DFT results

When the etch step (*Si)SiCl3 + *Ge-Cl → *Si-*Ge + SiCl4(g), where the two that stay were already bonded before the step (SiCl4 leaving, with a neighbour's Cl; once the site has reacted with 2 HCl) on Si0.5Ge0.5(100)-(2×1), with one Cl on each dimer atom (1.22 nm² cell) is calculated with HSE06-D3(BJ)//r2SCAN+rVV10 (remark: r2SCAN+rVV10 missed its lab check on desorption; includes the strain of a crowded layer; one random arrangement of the alloy), the reaction energy to the separated products is 0.82 eV and the E_des(product) is 0.43 eV.